Computed values

Q: What does AM05 give for Ti2FeCu (P4/mmm, #123)?
A: The average volume per atom is 13.1 A^3/atom.

Task: estimate the LDA result for Fe2Ir4GaAl (P4/mmm).
Answer: average volume per atom 13.0 A^3/atom